Computed values

crystal  symmetry  method  remark  theoretical bandgap [eV]
CsCaNdBr6  P-31c  r2SCAN+rVV10  4f levels left out  4.94
monoclinic BiHfSe  C2/m, #12  HSE06  -  0.00